First-principles data

Crystal, Symmetry, System, Theory, Result, measured
InTe, Fm-3m, at 1.5 GPa, SG4, density of states within about 0.2 eV of the Fermi level 0.424 states/eV per atom; mean Fermi velocity 10.95 10⁵ m/s, -
calcium copper oxide CaCu2O3, "Cmmm, #65", -, WC, density of states within about 0.2 eV of the Fermi level 0.329 states/eV per atom, -
EuIr2Sb2, I4/mmm, -, HSE06, density of states within about 0.2 eV of the Fermi level 0.371 states/eV per atom; spin polarisation near the Fermi level 22.16 %; largest spin moment on one atom 6.727 μB, -
ordered Zr0.5Ti0.5Co, "Fm-3m, #225", -, LDA, density of states within about 0.2 eV of the Fermi level 1.343 states/eV per atom; mean Fermi velocity 3.157 10⁵ m/s; largest spin moment on one atom 0.000 μB, -
Pt, -, "uniaxial [001] strain of -3.6%, laterally clamped", LAK, "density of states within about 0.2 eV of the Fermi level 1.757 states/eV per atom; mean Fermi velocity 4.227 10⁵ m/s; energy relative to the unstrained cell 16.46 meV/atom; uniaxial stress, positive in tension -9.768 GPa", -
intermetallic TiIrCuIn, "F-43m, #216", (111) in-plane biaxial strain of +0.8%, vdW-DF3-opt1, density of states within about 0.2 eV of the Fermi level 0.852 states/eV per atom; mean Fermi velocity 2.869 10⁵ m/s, -
intermetallic RhNi3Cu4, "I4/mmm, #139", pressure: 20 GPa, LDA, density of states within about 0.2 eV of the Fermi level 1.499 states/eV per atom; spin polarisation near the Fermi level -16.24 %; largest spin moment on one atom 0.195 μB, -
calcium technetium oxide Ca2TcO4, "I4/mmm, #139", -, PBEsol, density of states within about 0.2 eV of the Fermi level 0.288 states/eV per atom, -
intermetallic Ti2CuAl2, "R3m, #160", -, r2SCAN, density of states within about 0.2 eV of the Fermi level 0.665 states/eV per atom, -
VSSe, Cm, on the lattice of MoSSe, rev-vdW-DF2, density of states within about 0.2 eV of the Fermi level 0.507 states/eV per atom; spin polarisation near the Fermi level -26.89 %; largest spin moment on one atom 0.813 μB, -
intermetallic Ta3Co3Al2, "R32, #155", -, PBEsol, density of states within about 0.2 eV of the Fermi level 0.744 states/eV per atom, -
MnCo2Ge, Fm-3m, -, BLYP, density of states within about 0.2 eV of the Fermi level 0.361 states/eV per atom; mean Fermi velocity 4.811 10⁵ m/s; spin polarisation near the Fermi level 80.99 %; largest spin moment on one atom 3.039 μB, "ordered moment 3.61 μB (for Mn, spin moment, neutron scattering)"